DFT results

| Formula | Space group | Method | Result |
|---|---|---|---|
| LaYMgIn | F-43m, no. 216 | DFT-r2SCAN | Im ε_inter at ħω = 0.5 eV 8.6; Im ε_inter at ħω = 0.75 eV 43; Im ε_inter at ħω = 1 eV 31; Im ε_inter at ħω = 1.25 eV 32; Im ε_inter at ħω = 1.5 eV 27; Im ε_inter at ħω = 2 eV 26 |
| CaFeIrSi2 | I-4m2, no. 119 | DFT-r2SCAN | maximum spin moment within an atomic sphere 2.15 μB |
| LaGdO2 | R-3m, no. 166 | DFT-r2SCAN | lanthanum electric field gradient (Vzz) -8.24 ×10²¹ V/m²; La quadrupolar asymmetry parameter ηQ 0.00; modulus of the lanthanum nuclear quadrupole coupling e²Qq/h 41.0 MHz; maximum lanthanum nuclear quadrupole resonance (NQR) frequency 8.80 MHz; gadolinium electric field gradient (Vzz) 8.84 ×10²¹ V/m²; Gd quadrupolar asymmetry parameter ηQ 0.02 |
| Sc5CdZn4 | P4/mmm, no. 123 | DFT-r2SCAN | Im ε_inter at ħω = 3 eV 11; Im ε_inter at ħω = 5 eV 7.6 |
| LaNiRuSi2 | I-4m2, no. 119 | DFT-r2SCAN | bare plasma frequency ωpl 4.05 eV; rms band velocity at the Fermi level 5.01 ×10⁵ m/s; λ × ρ0 15.4 ×10⁻¹⁶ Ω m²; minimum plasma frequency 3.43 eV; maximum plasma frequency 5.06 eV; ρ0λ along the best axis 10.5 ×10⁻¹⁶ Ω m² |
| BaCuSi | P2_13, no. 198 | DFT-r2SCAN | Bader volume averaged over Ba sites 27.4 Å3; Bader volume averaged over Cu sites 19.7 Å3; Bader volume averaged over Si sites 25.3 Å3 |
| Sr2Cu2In | Cmmm, no. 65 | DFT-r2SCAN | occupation n_3d per Cu atom 9.9; centroid of the occupied Cu 3d PDOS (EF = 0) -2.89 eV; occupation n_5s per In atom 1.7; centroid of the occupied In 5s PDOS (EF = 0) -5.16 eV; occupation n_5p per In atom 2.8; centroid of the occupied In 5p PDOS (EF = 0) -1.33 eV |
| Cs2KSr2Cl7 | I4/mmm, no. 139 | r2SCAN+rVV10 shifted to the HSE06 gap | refractive index for 589 nm light polarised normal to the c axis 1.59; refractive index for 589 nm light polarised parallel to the c-axis 1.60 |
| Sn2TeBr2 | R-3m, no. 166 | DFT-HSE06 | theoretical smallest valence-to-conduction band separation at the same k-point 1.56 eV; theoretical band gap with SOC 1.42 eV; theoretical direct band gap with SOC 1.42 eV |
| Li3PuTi2S6 | C2/m, no. 12 | DFT-r2SCAN | bare plasma frequency ωpl 1.27 eV; rms band velocity at the Fermi level 2.24 ×10⁵ m/s; λ × ρ0 77.4 ×10⁻¹⁶ Ω m²; minimum plasma frequency 0.14 eV; maximum plasma frequency 1.78 eV; ρ0λ along the best axis 42.6 ×10⁻¹⁶ Ω m² |
| Y2Si | P-62m | DFT-r2SCAN | elastic constant C11 131 GPa; elastic constant C12 38.8 GPa; elastic constant C13 47.1 GPa; elastic constant C33 104 GPa; elastic constant C44 53.5 GPa |
| CuNi3O6 | Cmmm, no. 65 | r2SCAN+U | CIELAB lightness L* 68; colour parameter a* 2; b* coordinate in CIELAB colour space 2; metric chroma C*ab 3 |
| Mg4GaBi2 | P1, no. 1 | DFT-r2SCAN | K0 34 GPa |
| SrCaGaGe | Amm2, no. 38 | DFT-r2SCAN | partial DOS of Sr 4d states at EF per eV and Sr atom 0.24; partial DOS of Ca 3d states at EF per eV and Ca atom 0.27; partial DOS of Ga 4s states at EF per eV and Ga atom 0.011; partial DOS of Ga 4p states at EF per eV and Ga atom 0.38; partial DOS of Ge 4s states at EF per eV and Ge atom 0.002; partial DOS of Ge 4p states at EF per eV and Ge atom 0.18 |
| TaPt3Zn2 | P4/mmm, no. 123 | DFT-r2SCAN | R at λ = 450 nm 54 %; R at λ = 550 nm 60 %; R at λ = 633 nm 63 %; R at λ = 650 nm 62 % |
| La4SbPSe2 | P2/m, no. 10 | r2SCAN+rVV10 | ε1 at 633 nm 7.0; imaginary part of the dielectric constant at a wavelength of 633 nm 2.8 |
| Ca3Pd3In | Cmcm, no. 63 | DFT-r2SCAN | Im ε_inter at ħω = 3 eV 6.1; Im ε_inter at ħω = 5 eV 4.2 |
| Ag2Cu(SeO3)2 | C2/m, no. 12 | r2SCAN+rVV10 | mean atomic volume 14.7 Å3/atom |
| BiP3O9 (bismuth metaphosphate) | C222_1, no. 20 | DFT-r2SCAN | occupation n_6s per Bi atom 1.9; occupied Bi 6s band center relative to the valence band maximum -7.18 eV; occupation n_6p per Bi atom 1.1; occupied Bi 6p band center relative to the valence band maximum -4.80 eV; occupation n_3p per P atom 1.1; occupied P 3p band center relative to the valence band maximum -5.73 eV |
| SrMg3Ir | P4/nmm, no. 129 | DFT-r2SCAN | bare plasma frequency ωpl 4.32 eV; rms band velocity at the Fermi level 6.19 ×10⁵ m/s; λ × ρ0 17.6 ×10⁻¹⁶ Ω m²; minimum plasma frequency 4.05 eV; maximum plasma frequency 4.45 eV; ρ0λ along the best axis 16.9 ×10⁻¹⁶ Ω m² |
| CsAu2PS4 | I222 | r2SCAN+rVV10 | b-axis hole effective mass 0.56 mₑ; hole effective mass along the c axis 0.62 mₑ; hole mass along the a-axis 2.0 mₑ |
| Hf6Si2P | P-62m, no. 189 | DFT-r2SCAN | Im ε_inter at ħω = 3 eV 11; Im ε_inter at ħω = 5 eV 9.4 |
| K6YbBr8 | Fm-3m | r2SCAN+SOC | hole-band spin splitting 0.00 meV; valence-band spin-splitting coefficient α 0.00 eV Å; conduction-electron spin splitting 0.00 meV; conduction-band spin-splitting coefficient α 0.00 eV Å |
| C8H9BCuF6N4 | P4/nbm | r2SCAN+rVV10 | maximum spin moment within an atomic sphere 0.66 μB |